DFT results

Crystal; Space group; Theory; Result
Fe2CdKBr8; C2/m; r2SCAN+U+rVV10; V/N 32 Å3/atom
Zr2SiAsSe2; P-4m2; r2SCAN+rVV10; "principal component of the electric field gradient at the zirconium site 2.18 ×10²¹ V/m²; EFG asymmetry parameter η at the Zr site 0.14; abs(CQ) for Zr 9.29 MHz; highest-frequency Zr NQR line 2.78 MHz; principal component of the electric field gradient at the silicon site -6.93 ×10²¹ V/m²; EFG asymmetry parameter η at the Si site 0.00"
Sr2RhSbO6; P21/c; r2SCAN; "convex hull distance ΔE_hull 19 meV per atom; cohesive energy per atom 5.00 eV atom⁻¹; mass density 6.54 g/cm³; energy of formation including the spin-orbit interaction -2.133 eV atom⁻¹"
C14H10BrN3O3S; P-1; r2SCAN+SOC; "spin splitting ΔEVB 0.00 meV; valence-band spin-splitting coefficient α 0.00 eV Å; conduction-band spin splitting 0.00 meV; coefficient α of the linear-in-k spin splitting in the conduction band 0.00 eV Å"